First-principles data

Calculations on an O atom (bonded to 2 In, 1 Ga and 1 Zn; 2.94 Å from the defect) at an O vacancy holding two H (charge +2; as one H on metal and a hydroxyl; the missing O was bonded to 1 In and 2 Ga; nearest metals Ga at 1.9 Å, Ga at 2.1 Å, In at 2.3 Å, Zn at 2.9 Å and Zn at 3.1 Å) in amorphous InGaZnO4 (a-InGaZnO4) with r2SCAN (remark: not checked against measurements; a learned potential made the glass; includes a lasting rearrangement of the glass; without the cell's charged background, about 0.2 eV higher per unit of positive charge; with the core hole its sign may differ) yield a ΔEB(O 1s, initial state) with respect to the pristine-film O average of 0.04 eV and an initial-state O 1s core-level binding energy shift relative to the same atom in the defect-free structure of 0.08 eV.